When InAlP2 (P-4m2) with C replacing 6.25% of the P atoms, i.e. 1.4×10²¹ C atoms per cm³ (ordered-alloy model without spin-orbit coupling, periodic arrangement of neutral dopant atoms, undoped bulk r2SCAN cell dimensions) is calculated with HSE06 on r2SCAN geometries (remark: not checked against measurements), the doping-induced valence band edge shift (aligned at the host cores) is 0.147 eV, the band-unfolding weight of the VBM state is 98 %, the atom-projected weight of C at the valence band edge EV is 4.5 %, the ΔEC on doping (host-core aligned) is 0.087 eV, the Bloch spectral weight of the CB edge is 99 % and the C contribution to the conduction band minimum is 1.9 %. We ran LAK on r2SCAN geometries on Sr-substituted ZnO (P63mc, Zn-site dopant fraction 1.39%, dopant density 5.9×10²⁰ cm⁻³) (periodically repeated neutral dopants, lattice constants fixed at the undoped r2SCAN values, no SOC) (remark: not checked against measurements) and found that its doping-induced valence band edge shift (aligned at the host cores) is 0.007 eV, its band-unfolding weight of the VBM state is 96 %, its atom-projected weight of Sr at the valence band edge EV is 0.1 %, its ΔEC on doping (host-core aligned) is 0.047 eV, its Bloch spectral weight of the CB edge is 97 % and its Sr contribution to the conduction band minimum is 0.3 %. When P-4m2 GaAlAs2 doped with 1.4×10²¹ cm⁻³ O (6.25% of the As sites) (ordered alloy, periodic array of neutral dopants, at the undoped r2SCAN lattice, site symmetry mm2, no spin-orbit coupling) is calculated with HSE06 on r2SCAN geometries (remark: not checked against measurements; another form is close in energy, and other methods may prefer it), the doping-induced valence band edge shift (aligned at the host cores) is -0.162 eV, the band-unfolding weight of the VBM state is 81 %, the atom-projected weight of O at the valence band edge EV is 1.6 % and the valence band edge spin splitting (minority minus majority) is 0.026 eV. When InAlP2 (P-4m2) with S on 1.56% of the P sites (3.4×10²⁰ cm⁻³) (ordered alloy, periodic array of neutral dopants, at the undoped r2SCAN lattice, no spin-orbit coupling) is calculated with r²SCAN (remark: not checked against measurements), the doping-induced valence band edge shift (aligned at the host cores) is -0.023 eV, the band-unfolding weight of the VBM state is 98 %, the atom-projected weight of S at the valence band edge EV is 0.3 %, the ΔEC on doping (host-core aligned) is -0.040 eV, the Bloch spectral weight of the CB edge is 87 % and the S contribution to the conduction band minimum is 2.9 %. We ran TASK on r2SCAN geometries on 4H-SiC (space group P6₃mc) with 0.781% of the C atoms replaced by In (3.8×10²⁰ cm⁻³) (ordered neutral h-site dopants, 4 Si neighbors, undoped-host lattice (r2SCAN), site sym. 3m, w/o SOC) (remark: not checked against measurements; another form is close in energy, and other methods may prefer it) and found that its doping-induced valence band edge shift (aligned at the host cores) is -0.043 eV, its band-unfolding weight of the VBM state is 88 %, its atom-projected weight of In at the valence band edge EV is 0.2 %, its valence band edge spin splitting (minority minus majority) is 0.003 eV, its ΔEC on doping (host-core aligned) is -0.003 eV and its Bloch spectral weight of the CB edge is 96 %. When cubic SrTiO3 (Pm-3m) with Ce on 6.25% of the Ti sites (1.0×10²¹ cm⁻³) (periodic array of neutral dopants, at the undoped r2SCAN lattice, no spin-orbit coupling) is calculated with LAK on r2SCAN geometries (remark: not checked against measurements; forms that distort the whole host were lower), the doping-induced valence band edge shift (aligned at the host cores) is -0.039 eV, the band-unfolding weight of the VBM state is 99 %, the atom-projected weight of Ce at the valence band edge EV is 0.0 %, the ΔEC on doping (host-core aligned) is 0.058 eV, the Bloch spectral weight of the CB edge is 76 % and the Ce contribution to the conduction band minimum is 0.2 %. We ran TASK on r2SCAN geometries on H-substituted anatase TiO2 (I41/amd) ([H] = 9.1×10²⁰ cm⁻³, 1.56% of O sites) (periodically repeated neutral dopants, lattice constants fixed at the undoped r2SCAN values, no SOC) (remark: not checked against measurements) and found that its doping-induced valence band edge shift (aligned at the host cores) is -0.052 eV, its band-unfolding weight of the VBM state is 95 %, its atom-projected weight of H at the valence band edge EV is 0.1 %, its ΔEC on doping (host-core aligned) is 0.047 eV, its Bloch spectral weight of the CB edge is 99 % and its H contribution to the conduction band minimum is 0.0 %. We ran TASK on r2SCAN geometries on substitutionally Cl-doped w-CdS (P6₃mc), Cl_S at 1.39% site fraction of the S sublattice, 2.8×10²⁰ cm⁻³ (regular array of uncharged dopant atoms, r2SCAN+rVV10-optimized cell of the undoped host, spin-orbit effects omitted) (remark: not checked against measurements) and found that its doping-induced valence band edge shift (aligned at the host cores) is -0.019 eV, its band-unfolding weight of the VBM state is 98 %, its atom-projected weight of Cl at the valence band edge EV is 0.1 %, its ΔEC on doping (host-core aligned) is -0.051 eV, its Bloch spectral weight of the CB edge is 99 % and its Cl contribution to the conduction band minimum is 0.5 %.